Within r²SCAN+rVV10, a 2D slab of Nb2TiSe6 is found to have a DOS within ~0.4 eV of EF of 0.528 states/eV per atom. Gold substituting for copper in W2CoPt4Cu (Pmmm) (1 of 4 replaced) was studied in DFT-PBEsol, where its DOS within ~0.4 eV of EF equals 1.197 states/eV per atom, its net magnetic moment of the simulation cell (spin only) equals 0.002 μ_B and its maximum atom-resolved spin moment equals 1.357 μ_B. Hf2CoSb (P21/m) was studied in DFT (r2SCAN), where its DOS within ~0.4 eV of EF equals 0.587 states/eV per atom. Within r²SCAN+SOC, molybdenum substituting for niobium in A15 Nb3Rh (1 of 24 replaced) is found to have a DOS within ~0.4 eV of EF of 0.846 states/eV per atom. Within GFN1-xTB (tight binding), a neutral sulfur-site vacancy (site 2 of 2) in Zr2S3 (C2/m) (30-site supercell) is found to have a DOS within ~0.4 eV of EF of 2.367 states/eV per atom. A neutral tin-on-tellurium antisite defect (site 4 of 5) in Zr4SnSe5Te5 (P3m1) (45-site supercell) was studied in DFT (LDA), where its DOS within ~0.4 eV of EF equals 0.394 states/eV per atom. Within r²SCAN-L, a neutral H interstitial in Pt3In (C2/m) (32-atom cell) is found to have a DOS within ~0.4 eV of EF of 0.571 states/eV per atom. Sr2Cu7AgAs4 (Cc) (far pair) was studied in SOGGA11, where its DOS within ~0.4 eV of EF equals 0.237 states/eV per atom. A neutral Y vacancy (next to 4 Pd and 4 Zn) in Y3Pd2Zn (P-3m1) (36-atom cell) was studied in DFT (LDA), where its DOS within ~0.4 eV of EF equals 0.732 states/eV per atom. Within DFT (r2SCAN), Ir3Ni3GeSi5 (Pmm2) is found to have a DOS within ~0.4 eV of EF of 0.290 states/eV per atom. Within HSE12s, germanium substituting for silicon in MgLaRhSi2 (I-4m2) (1 of 10 replaced) is found to have a DOS within ~0.4 eV of EF of 0.345 states/eV per atom. A neutral germanium-site vacancy (site 2 of 4) in Ge4Bi3InTe10 (Pm) (36-site supercell) was studied in r²SCAN+rVV10, where its DOS within ~0.4 eV of EF equals 0.268 states/eV per atom. Within hybrid DFT (HSE06), a neutral ruthenium-site vacancy in Ba3RuN3 (P63/m) (28-site supercell) is found to have a DOS within ~0.4 eV of EF of 0.526 states/eV per atom. Sc6Ga2N (Fm-3m) was studied in r²SCAN+SOC, where its DOS within ~0.4 eV of EF equals 0.859 states/eV per atom. Zirconium substituting for niobium (site 1 of 2) in NbIr (Pmma) (1 of 12 replaced) was studied in TM, where its DOS within ~0.4 eV of EF equals 0.877 states/eV per atom. CrB-type WB was studied in r²SCAN+SOC, where its DOS within ~0.4 eV of EF equals 0.364 states/eV per atom. Within DFT (r2SCAN), a neutral scandium-site vacancy (9-fold site) in Sc5Co2As (Fmmm) (32-site supercell) is found to have a DOS within ~0.4 eV of EF of 0.853 states/eV per atom. A neutral W vacancy (site 1 of 3) in TaNbW6 (P4/mmm) (32-atom cell) was studied in r²SCAN+SOC, where its DOS within ~0.4 eV of EF equals 0.543 states/eV per atom. Within r²SCAN+SOC, YRhAl4Ge2 (R-3m) is found to have a DOS within ~0.4 eV of EF of 0.243 states/eV per atom. Ca2Pt6Si3 (P31m) was studied in OFR2, where its DOS within ~0.4 eV of EF equals 0.386 states/eV per atom. Within mBEEF, Nb6IrSn (Pm-3) is found to have a DOS within ~0.4 eV of EF of 1.019 states/eV per atom. A neutral La vacancy (next to 10 La, 3 Sb and 2 Sn) in La10Sn3Sb3 (P-62m) (32-atom cell) was studied in r²SCAN-L, where its DOS within ~0.4 eV of EF equals 1.014 states/eV per atom. Within DFT (r2SCAN), Ca4Fe4P4CN3 (I4mm) is found to have a DOS within ~0.4 eV of EF of 0.403 states/eV per atom and a formation energy referenced to the P4/nmm phases of CaFePN and CaFePC of 9.076 meV per atom. Within DFT (r2SCAN), Ga substituting for Sn in D019 Ti3Sn (P63/mmc) (1 in 6) is found to have a DOS within ~0.4 eV of EF of 1.053 states/eV per atom. Within DFT (r2SCAN), HfZrGa2 (Cc) is found to have a DOS within ~0.4 eV of EF of 0.527 states/eV per atom. Within OFR2, antimony substituting for selenium in K2Sc2Bi2Se (I4/mmm) (1 of 5 replaced) is found to have a DOS within ~0.4 eV of EF of 0.283 states/eV per atom. Within HISS, tantalum substituting for titanium (site 1 of 3) in Ti4Ni2P3 (Amm2) (1 of 16 replaced) is found to have a DOS within ~0.4 eV of EF of 0.329 states/eV per atom. Antimony substituting for arsenic in YPdAs (P4/nmm) (1 of 8 replaced) was studied in rev-vdW-DF2, where its DOS within ~0.4 eV of EF equals 0.166 states/eV per atom. Aluminum substituting for copper in Ba2CuO3 (Immm) (1 of 5 replaced) was studied in hybrid DFT (HSE06) (remark: doubtful: the average over energy may be far from the value at the Fermi level itself, and can even change the other way), where its DOS within ~0.4 eV of EF equals 0.094 states/eV per atom. Within vdW-DF3-opt2, ruthenium substituting for palladium (next to 6 Ge, 2 Ni and 2 Pt) in PtPd2Ni5Ge8 (Pm) (1 of 4 replaced) is found to have a DOS within ~0.4 eV of EF of 0.327 states/eV per atom. Iodine substituting for selenium in Y2Ga2Se (R-3m) (1 of 7 replaced) was studied in OFR2, where its DOS within ~0.4 eV of EF equals 0.228 states/eV per atom. Nb3Ru4Al (P4/mmm) was studied in HISS, where its DOS within ~0.4 eV of EF equals 0.423 states/eV per atom.